First-principles data

gas-phase oxidative addition of NH3 to Pt(CH3)2(CO) to form PtH(CH3)2(NH2)(CO)
functional: transition-state theory with Eckart tunneling on CCSD(T)//ωB97X-D3(BJ)
remark: the same calculation in ωB97M-V missed its lab check on rates; may be far slower at low pressure; its basis overbinds saddles with such heavy atoms, so the barrier is probably too low
log10 of the rate constant in cm³ molecule⁻¹ s⁻¹ (100 °C, high-pressure limit): -26.1
log10 of the rate constant in cm³ molecule⁻¹ s⁻¹ (200 °C, high-pressure limit): -23.4
log10 of the rate constant in cm³ molecule⁻¹ s⁻¹ (300 °C, high-pressure limit): -21.6
log10 of the rate constant in cm³ molecule⁻¹ s⁻¹ (400 °C, high-pressure limit): -20.3

H2O adsorbed on bare θ-TaN(0001), ending in Ta, coverage 1.12 per nm², intact
functional: rev-vdW-DF2
remark: the surface is metastable, as it has a lower form; at best metastable, as a reacted form is lower in r2SCAN+rVV10
shortest bond from adsorbate O to surface Ta: 2.26 Å

short-circuited Mo(110)/Hf0.5Zr0.5O2(001)/Mo(110) capacitor with a polar Pca2_1 film, 8 cation planes thick, ordered alloy, bcc Mo strained to fit the film, abrupt single-domain model, polarization counted from cubic fluorite, with 1/6 O removed for each outermost cation at its top interface, polarized away from the top interface, planes counted from the interface that the polarization points away from
functional: r2SCAN+rVV10
remark: not checked against measurements
mean cation Bader charge in cation plane 7: 2.66 e
mean cation Bader charge in cation plane 8: 2.27 e

amorphous InGaZnO4, In atom (bonded to 5 O; to 6 O without the defect; 2.33 Å from the defect) at an O vacancy holding one H (charge +1; as H on metal; the missing O was bonded to 1 In, 1 Ga and 2 Zn; nearest metals Ga at 1.9 Å, In at 2.3 Å, Zn at 2.6 Å, Zn at 3.1 Å and In at 3.6 Å)
functional: r2SCAN meta-GGA
remark: such values missed their lab check, which had only other elements; a learned potential made the glass; includes a lasting rearrangement of the glass
quadrupole coupling C_Q of ¹¹⁵In: -257 MHz
field-gradient asymmetry η: 0.72

wurtzite GaN (P63mc), Al on Ga's site next to a vacancy of Ga, charge -1, spin 1, about C1 symmetry, nucleus: Ga with 4 N at 1.92 to 1.95 Å, 1.93 Å from the atom with the most spin
functional: r2SCAN on HSE06 geometries
quadrupole coupling eQVzz/h of ⁶⁹Ga: -13.0 MHz
net spin on the atom (in its Voronoi cell): -0.005 electrons

bare Ru(0001), reaction HfCl4 → HfCl3* + Cl* at a full inhibitor layer of diethyl sulfide (bound by Et2S → C2H5S* + C2H5*; 2.5 per nm²), less one molecule per cell,, 1.57 nm² cell
functional: rev-vdW-DF2//r2SCAN+rVV10
remark: not checked against measurements
reaction energy (from the separated reactants to the adsorbed products): -2.53 eV

one Fe atom on free-standing graphene with a six-atom hole (one ring) whose 6 rim atoms each carry one H
functional: RPBE on r2SCAN+rVV10 geometries
remark: the same calculation in r2SCAN+rVV10 missed its lab check
binding energy (at its deepest site, against the free atom, positive if bound): 0.44 eV
energy relative to an adatom on the pristine sheet (at its deepest site): -0.46 eV

substrate-free HfO2 film with a thickness of 6 cation layers, cut parallel to the (001) plane of the polar Pca21 crystal, c polar, 52 Å² 1×2 cell, 2 × (OH⁻ on the P+ surface, H⁺ on the P− surface), 1 Ba replacing Hf in the outermost cation layer at P−, 1 oxygen vacancy per cell
functional: one-shot HSE06 on r2SCAN+rVV10 orbitals and geometries
remark: the same calculation in r2SCAN+rVV10 missed its lab check; the doped film is only metastable with the dopants in the middle; includes a lasting rearrangement of the host with the dopants in the middle
segregation energy from the film's middle (negative if favorable): -2.725 eV per Ba

neutral In atom interacting with a neutral Te atom in vacuum, lowest-lying state found, central collision (b = 0), energy in the centre-of-mass frame
functional: scalar-relativistic PBE0
remark: not checked against measurements
distance of closest approach (at 1 eV): 2.025 Å
distance of closest approach (at 3 eV): 1.935 Å
distance of closest approach (at 10 eV): 1.755 Å
distance of closest approach (at 30 eV): 1.522 Å
distance of closest approach (at 100 eV): 1.241 Å
distance of closest approach (at 300 eV): 0.995 Å

Σ5 (210)[001] symmetric tilt grain boundary of Cu3Au-type Al3Sc with substitutional Cl on Al sites, solute coverage 0.89 atoms/nm²
functional: r2SCAN + Landauer transport
remark: this method missed its lab check on pure metals' clean boundaries
specific resistance added to the clean boundary's: 0.2 fΩ m²
specific resistance: 1.74 fΩ m²
mean electron reflection probability: 50.1 %
Landauer conductance per area: 0.2874 ×10¹⁵ S/m²

F-covered monoclinic HfO2(-111), 18.3 F atoms/nm², ligand transfer F* + Si(CH3)4 → CH3* + SiF(CH3)3, which hands CH3 to a top Hf atom (originally bonded to 5 F and 3 O), cell area 1.31 nm²
functional: rev-vdW-DF2//r2SCAN+rVV10
remark: not checked against measurements; other bonds change too; the starting site has a lower form; the surface is metastable, as it has a lower form
reaction energy (from the separated reactants to the adsorbed products, before desorption): 0.59 eV

clean W(110) surface, reaction Hf(MeCp)2Me(OMe) → C14H19HfO* + H* (by C-H scission; Hf(MeCp)2Me(OMe) = methoxo(methyl)bis(methylcyclopentadienyl)hafnium) at a full inhibitor layer of acetylacetone (enol) (bound by Hacac → C5H7O2* + ½ H2; 2.7 per nm²), 1.48 nm² surface unit cell, gas-phase pressure of 10 Pa
functional: transition-state theory on r2SCAN+rVV10
remark: not checked against measurements; an unconfirmed saddle; assumes that the H is carried off; with estimated vibrations
log10 of the net rate per site in s⁻¹, ignoring competing reactions (150 °C): -13.7
log10 of the net rate per site in s⁻¹, ignoring competing reactions (250 °C): -11.9
log10 of the net rate per site in s⁻¹, ignoring competing reactions (350 °C): -10.7

SiBr2 adsorbed on Si-terminated TiSi(210) (axes b < c < a)
functional: rev-vdW-DF2
zero-point energy change on adsorption: 0.02 eV
net Bader charge on the adsorbate: -0.63 e
work function change on adsorption (one adsorbate per 0.97 nm²): 0.07 eV
highest harmonic wavenumber of the adsorbate: 329 cm-1

amorphous multicomponent oxide with In, Ga and Zn cations in a mole ratio of 1:1:2, H atom (of a hydroxyl; nearest O at 0.971 and 2.19 Å; its O has In at 2.17 Å (which has 5 O), Zn at 2.26 Å (6 O), In at 2.27 Å (5 O)) at interstitial H (charge +1; as a hydroxyl; nearest metals In at 2.5 Å, In at 2.6 Å, Zn at 2.7 Å, In at 2.8 Å and Zn at 2.8 Å)
functional: LAK on r2SCAN geometries
remark: such values missed their lab check, which had only other elements; a learned potential made the glass
quadrupole coupling C_Q of ²H: 0.284 MHz
field-gradient asymmetry η: 0.04

S substituting for Si at the coincidence interface of Si-terminated NiSi2(111) with Ti-terminated TiN(111), 1 solute per 0.88 nm², 7:12 surface unit cell match, twist angle 10.9°, TiN strain -2.8% and -2.8%
functional: RPBE
remark: not checked against measurements; an idealized interface, with no sites tried inside the TiN
segregation energy from a substitutional site in bulk NiSi2 (negative if bound) (most stable site): -1.26 eV

scission of surface-bound Co(CH3)Cl into surface-bound CoCl and CH3 on the Al/Co termination of CoAl(110)
functional: harmonic transition-state theory on optB88-vdW//rev-vdW-DF2
remark: the same calculation in rev-vdW-DF2 missed its lab check on barriers; the program warned about an electronic state
log10 of the backward rate constant in s⁻¹ (300 °C, per site at unit coverages): 7.7